First-principles data

Formula & Symmetry & System & observed & Theory & Remark & Result \\
\hline
PdSe2O5 & C2/c, #15 & - & - & HSE06 & - & calculated maximum gap around the Fermi energy 2.835 eV; calculated E_LUMO − E_HOMO 2.835 eV \\
FrBe2BO3F2 & R32 & N substituting for O, 1 in 12 & - & r2SCAN & - & calculated maximum gap around the Fermi energy 3.191 eV; calculated E_LUMO − E_HOMO 2.414 eV \\
GaAlSb2 & I-42d, #122 & Sn at the Sb position (Sn_Sb), 1-in-16 replacement & - & HSE06 & - & calculated maximum gap around the Fermi energy 1.141 eV; calculated E_LUMO − E_HOMO 0.000 eV \\
RbLiCdS2 & I-4m2, #119 & Pd at the Li position (Pd_Li), 1-in-5 replacement & - & HSE06 & - & calculated maximum gap around the Fermi energy 1.455 eV; calculated E_LUMO − E_HOMO 1.257 eV; total magnetic moment per cell 1 μB; largest on-site spin moment 0.573 μB \\
Ga5Al3As2Sb6 & Pm, #6 & Ge at the As position (Ge_As) (next to 2 Al and 2 Ga), 1-in-4 replacement & - & HSE06 & - & calculated maximum gap around the Fermi energy 0.470 eV; calculated E_LUMO − E_HOMO 0.000 eV \\
dimagnesium silicate & Cmc21, #36 & Ca at the Mg position (Ca_Mg) (4-fold site), 1-in-12 replacement & undoped Mg2SiO4 (forsterite, Pnma): band gap = 8.7 eV (300 K, normal-incidence specular reflectance) & HSE06 & - & calculated maximum gap around the Fermi energy 6.524 eV; calculated E_LUMO − E_HOMO 6.524 eV \\
In5GaP6 & Cm, #8 & neutral P vacancy (V_P) (site 4 of 6), 36-site supercell & - & r²SCAN+D3(BJ) & - & calculated maximum gap around the Fermi energy 0.795 eV; calculated E_LUMO − E_HOMO 0.000 eV \\
rhombohedral barium metatitanate & R3m, #160 & - & BaTiO3 (tetragonal, P4mm): band gap = 3.2 eV & HSE06 & - & calculated maximum gap around the Fermi energy 3.794 eV; calculated E_LUMO − E_HOMO 3.794 eV \\
SrCaMnO4 & I4mm & neutral Sr vacancy, 28-atom cell & - & DD-r²SCANH & - & calculated maximum gap around the Fermi energy 1.244 eV; calculated E_LUMO − E_HOMO 0.565 eV; total magnetic moment per cell 0.000 μB; largest on-site spin moment 2.601 μB \\
InGa4AlSb6 & P2 & - & - & r²SCANh & - & calculated maximum gap around the Fermi energy 0.961 eV; calculated E_LUMO − E_HOMO 0.961 eV \\
Sn2Ge2SSe7 & P3m1 & neutral S-on-Se antisite (site 4 of 7), 36-atom cell & - & HSE06+D3(BJ) & - & calculated maximum gap around the Fermi energy 0.552 eV; calculated E_LUMO − E_HOMO 0.552 eV \\
MgV2P2O10 & C2/m, #12 & Al at the vanadium position (Al_V), 1-in-6 replacement & - & HSE06 & doubtful & calculated maximum gap around the Fermi energy 2.539 eV \\
Sr2ZnAsBi & P21/m & neutral Ar interstitial, 30-atom cell & - & HSE06 & - & calculated maximum gap around the Fermi energy 0.797 eV; calculated E_LUMO − E_HOMO 0.797 eV \\
Mg2Zn4S5Te & P3, #143 & In at the Mg position (In_Mg) (4-fold site), 1-in-6 replacement & - & HSE06 & - & calculated maximum gap around the Fermi energy 1.861 eV; calculated E_LUMO − E_HOMO 0.494 eV; total magnetic moment per cell 1 μB; largest on-site spin moment 0.309 μB \\
SrN6 & Fddd & S substituting for N (3-fold site), 1 in 36 & - & PBEsol+D3(BJ) & doubtful & calculated maximum gap around the Fermi energy 1.024 eV \\
Hf3PtS8 & - & neutral S vacancy (V_S) (site 1 of 4) in a sheet, 36-site supercell & - & HISS & - & calculated maximum gap around the Fermi energy 1.037 eV; calculated E_LUMO − E_HOMO 1.037 eV \\
CsAuCdSe2 & C2/m, #12 & - & - & HSE06 & - & calculated maximum gap around the Fermi energy 2.696 eV; calculated E_LUMO − E_HOMO 2.696 eV \\
CsRbHCl & R3m, #160 & - & - & HSE06 & - & calculated maximum gap around the Fermi energy 4.301 eV; calculated E_LUMO − E_HOMO 4.301 eV \\
cubic titanium disulphide & Fd-3m, #227 & Rh at the Ti position (Rh_Ti), 1-in-16 replacement & undoped TiS2 (CdI2 type, P-3m1): band gap = 0.3 eV (single crystal) & HSE06 & - & calculated maximum gap around the Fermi energy 0.369 eV; calculated E_LUMO − E_HOMO 0.000 eV \\
CoAsO4 & Pnc2, #30 & neutral antisite Co on the As sublattice (Co_As), 48-site supercell & - & DD-PBE0 & doubtful & calculated maximum gap around the Fermi energy 1.103 eV \\
CsGeO6I & P312, #149 & neutral interstitial H atom (H_i), 27-site supercell & - & HSE06 & - & calculated maximum gap around the Fermi energy 1.853 eV; calculated E_LUMO − E_HOMO 1.493 eV; total magnetic moment per cell 1 μB; largest on-site spin moment 0.183 μB \\
zirconium orthogermanate & I41/a, #88 & Rh at the Zr position (Rh_Zr), 1-in-8 replacement & - & HSE06 & doubtful: the cell isn't fully relaxed & calculated maximum gap around the Fermi energy 1.848 eV; calculated E_LUMO − E_HOMO 1.848 eV; total magnetic moment per cell 1 μB; largest on-site spin moment 0.654 μB \\
InGaAlAs3 & C2, #5 & Sn at the As position (Sn_As) (next to 1 Al, 1 Ga and 2 In), 1-in-18 replacement & - & HSE06 & - & calculated maximum gap around the Fermi energy 0.543 eV; calculated E_LUMO − E_HOMO 0.000 eV \\
Cd5S2Se3 & I-4m2, #119 & - & - & HSE06 & - & calculated maximum gap around the Fermi energy 1.671 eV; calculated E_LUMO − E_HOMO 1.671 eV \\
skutterudite iridium triarsenide & - & - & - & HSE06 & - & calculated maximum gap around the Fermi energy 0.765 eV; calculated E_LUMO − E_HOMO 0.765 eV \\
SiC & P3m1 & Ge substituting for C (site 1 of 5), 1 in 35 & undoped SiC (4H, P63mc): band gap = 3.26 eV (300 K) & r2SCAN & - & calculated maximum gap around the Fermi energy 1.761 eV; calculated E_LUMO − E_HOMO 1.761 eV \\
GeAs2Te4 & R-3m & - & - & r²SCAN+rVV10 & - & calculated maximum gap around the Fermi energy 0.251 eV; calculated E_LUMO − E_HOMO 0.251 eV \\
Hf2TiSe6 & - & Sb substituting for Ti in a sheet, 1 in 4 & - & LDA & - & calculated maximum gap around the Fermi energy 0.366 eV; calculated E_LUMO − E_HOMO 0.000 eV \\
Zn2Ta4SO11 & Pm, #6 & - & - & HSE06 & - & calculated maximum gap around the Fermi energy 3.538 eV; calculated E_LUMO − E_HOMO 3.538 eV \\
BaAl4O7 & C2/c & - & - & PBE0-1/3 & - & calculated maximum gap around the Fermi energy 6.975 eV; calculated E_LUMO − E_HOMO 6.975 eV \\
SnSb2Te4 & R-3m, #166 & Mo at the Sb position (Mo_Sb), 1-in-8 replacement & - & r²SCANh & - & calculated maximum gap around the Fermi energy 0.596 eV; calculated E_LUMO − E_HOMO 0.596 eV; total magnetic moment per cell 3 μB; largest on-site spin moment 2.488 μB \\
WMo3S4Se4 & Pmm2 & - & - & HSE06 & - & calculated maximum gap around the Fermi energy 1.335 eV; calculated E_LUMO − E_HOMO 1.335 eV \\